DFT results

1. Cd4ZnSTe4 (Cm): r2SCANh calculated lowest direct band-gap energy E_dir 1.583 eV